| Compound | Case | Functional | Remark | ¹⁷O quadrupolar coupling constant C_Q [MHz] | Electric field gradient asymmetry parameter |
|---|---|---|---|---|---|
| glassy InGaZnO4 | O atom (bonded to 2 Ga and 2 Zn; 2.80 Å from the defect) at an O vacancy (charge +2; the missing O was bonded to 2 Ga and 1 Zn; nearest metals Ga at 2.3 Å, Zn at 2.4 Å, Ga at 2.4 Å, Ga at 3.1 Å and In at 3.5 Å) | r²SCAN | such values missed their lab check; a learned potential made the glass | 4.21 | 0.46 |